Calculated properties

formula, case, method, remark, result
"In-Ga-Zn oxide (amorphous, 2:3:1 metal atomic ratio)", "O atom (bonded to 2 In and 1 Zn; 3.18 Å from the defect) at interstitial H (charge +1; as a hydroxyl; nearest metals Ga at 2.5 Å, In at 2.6 Å, In at 2.6 Å, In at 2.8 Å and Zn at 3.2 Å)", DFT (r2SCAN), such values missed their lab check; a learned potential made the glass; includes a lasting rearrangement of the glass, NQCC C_Q for ¹⁷O 6.31 MHz; η_Q 0.43
"indium zinc oxide (amorphous, 1 In per 5 Zn)", "O atom (bonded to 1 In and 3 Zn; 3.15 Å from the defect) at an O vacancy (charge +2; the missing O was bonded to 4 Zn; nearest metals Zn at 2.0 Å, Zn at 2.1 Å, Zn at 2.3 Å, Zn at 2.5 Å and Zn at 3.3 Å)", HSE06 on r2SCAN geometries, such values missed their lab check; a learned potential made the glass; includes a lasting rearrangement of the glass, NQCC C_Q for ¹⁷O -1.92 MHz
amorphous In-Zn oxide (In:Zn = 1:2), "O atom (bonded to 1 In and 3 Zn; 3.89 Å from the defect) at an O vacancy (charge +2; the missing O was bonded to 2 In and 1 Zn; nearest metals In at 2.1 Å, Zn at 2.2 Å, In at 2.3 Å, Zn at 2.6 Å and Zn at 3.2 Å)", LAK on r2SCAN geometries, such values missed their lab check; a learned potential made the glass, NQCC C_Q for ¹⁷O 2.93 MHz
"In-Ga-Zn oxide (amorphous, 1:4:1 metal atomic ratio)", "O atom (bonded to 2 Ga and 1 Zn at 1.85 to 1.96 Å), defect-free, quenched sample 6", r2SCAN with semicore states, such values missed their lab check; a learned potential made the glass, NQCC C_Q for ¹⁷O 4.60 MHz
"gallium zinc oxide (amorphous, 2 Ga per 1 Zn)", "O atom (bonded to 2 Ga and 1 Zn; 3.00 Å from the defect) at interstitial H (charge -1; as H on metal; nearest metals Ga at 1.6 Å, Zn at 2.1 Å, Ga at 2.3 Å, Ga at 2.9 Å and Ga at 3.1 Å)", HSE06 on r2SCAN geometries, such values missed their lab check; a learned potential made the glass; usually not the lowest form at this charge; includes a lasting rearrangement of the glass, NQCC C_Q for ¹⁷O 4.63 MHz
"indium gallium oxide (amorphous, 1 In per 5 Ga)", "O atom (bonded to 3 Ga; 2.56 Å from the defect) at an O vacancy holding one H (charge -1; as H on metal; the missing O was bonded to 1 In and 2 Ga; nearest metals Ga at 1.6 Å, Ga at 2.0 Å, In at 2.2 Å, Ga at 3.3 Å and Ga at 3.3 Å)", HSE06 on r2SCAN geometries, "such values missed their lab check; a learned potential made the glass; metals trap two of the electrons, and in HSE06 such forms are almost never as stable as charge +1", NQCC C_Q for ¹⁷O 5.03 MHz
"In-Ga-Zn oxide (amorphous, 1:1:2 metal atomic ratio)", "O atom (bonded to 2 In and 2 Zn; 3.82 Å from the defect) at an O vacancy (charge 0; the missing O was bonded to 1 In and 2 Zn; nearest metals Zn at 1.6 Å, Zn at 1.6 Å, In at 2.1 Å, Zn at 2.8 Å and In at 3.0 Å)", DFT (r2SCAN), such values missed their lab check; a learned potential made the glass, NQCC C_Q for ¹⁷O 2.28 MHz; η_Q 0.48
"In-Ga-Zn oxide (amorphous, 1:3:6 metal atomic ratio)", "O atom (bonded to 4 Zn; to 3 Zn without the defect; 2.78 Å from the defect) at an O vacancy holding one H (charge -1; as H on metal; the missing O was bonded to 1 Ga and 3 Zn; nearest metals Zn at 1.7 Å, Ga at 1.8 Å, Zn at 2.1 Å, Zn at 2.1 Å and Ga at 3.4 Å)", DFT (r2SCAN), "such values missed their lab check; a learned potential made the glass; it may ionize in a larger cell; metals trap two of the electrons, and in HSE06 such forms are almost never as stable as charge +1", NQCC C_Q for ¹⁷O 2.03 MHz; η_Q 0.79
"In-Ga-Zn oxide (amorphous, 5:1:6 metal atomic ratio)", "O atom (bonded to 1 In and 2 Ga; 3.71 Å from the defect) at interstitial H (charge +1; as a hydroxyl; nearest metals Zn at 2.4 Å, Zn at 2.4 Å, In at 2.6 Å, Ga at 2.7 Å and In at 2.9 Å)", LAK on r2SCAN geometries, such values missed their lab check; a learned potential made the glass, NQCC C_Q for ¹⁷O 4.07 MHz
amorphous Ga-Zn oxide (Ga:Zn = 1:2), "O atom (bonded to 1 Ga and 2 Zn; to 1 Ga and 3 Zn without the defect; 3.02 Å from the defect) at an O vacancy holding one H (charge -1; as H on metal; the missing O was bonded to 1 Ga and 3 Zn; nearest metals Zn at 1.8 Å, Zn at 1.9 Å, Zn at 1.9 Å, Ga at 2.3 Å and Zn at 3.2 Å)", LAK on r2SCAN geometries, "such values missed their lab check; a learned potential made the glass; metals trap two of the electrons, and in HSE06 such forms are almost never as stable as charge +1", NQCC C_Q for ¹⁷O 4.03 MHz
"indium gallium oxide (amorphous, 1 In per 2 Ga)", "O atom (bonded to 1 In and 2 Ga at 1.83 to 2.20 Å), defect-free, quenched sample 5", r2SCAN with semicore states, such values missed their lab check; a learned potential made the glass, NQCC C_Q for ¹⁷O 3.55 MHz
amorphous Ga-Zn oxide (Ga:Zn = 5:1), "O atom (bonded to 3 Ga; 3.74 Å from the defect) at interstitial H (charge +1; as a hydroxyl; nearest metals Ga at 2.4 Å, Ga at 2.4 Å, Ga at 2.5 Å, Ga at 2.9 Å and Zn at 3.1 Å)", LAK on r2SCAN geometries, such values missed their lab check; a learned potential made the glass, NQCC C_Q for ¹⁷O 5.68 MHz
"In-Ga-Zn oxide (amorphous, 3:2:1 metal atomic ratio)", "O atom (bonded to 3 In and 1 Ga; 3.07 Å from the defect) at interstitial H (charge +1; as a hydroxyl; nearest metals Zn at 2.4 Å, Ga at 2.5 Å, Zn at 2.5 Å, In at 2.9 Å and In at 3.1 Å)", DFT (r2SCAN), such values missed their lab check; a learned potential made the glass, NQCC C_Q for ¹⁷O -2.67 MHz; η_Q 0.51
"In-Ga-Zn oxide (amorphous, 1:2:1 metal atomic ratio)", "O atom (bonded to 1 Ga and 2 Zn; 2.69 Å from the defect) at an O vacancy holding two H (charge 0; as two H on metals; the missing O was bonded to 1 In, 1 Ga and 1 Zn; nearest metals Zn at 1.8 Å, Ga at 2.1 Å, In at 2.6 Å, Ga at 3.1 Å and Ga at 3.2 Å)", DFT (r2SCAN), such values missed their lab check; a learned potential made the glass, NQCC C_Q for ¹⁷O 5.81 MHz; η_Q 0.44
"indium zinc oxide (amorphous, 2 In per 1 Zn)", "O atom (bonded to 4 In at 2.14 to 2.17 Å), defect-free, quenched sample 5", r2SCAN with semicore states, "such values missed their lab check; a learned potential made the glass; the sign means little, as η is near 1", NQCC C_Q for ¹⁷O -1.81 MHz
"In-Ga-Zn oxide (amorphous, 10:1:1 metal atomic ratio)", "O atom (bonded to 3 In; 3.97 Å from the defect) at interstitial H (charge +1; as a hydroxyl; nearest metals In at 2.5 Å, In at 2.6 Å, In at 2.6 Å, In at 2.8 Å and In at 3.1 Å)", LAK on r2SCAN geometries, such values missed their lab check; a learned potential made the glass; includes a lasting rearrangement of the glass, NQCC C_Q for ¹⁷O 4.67 MHz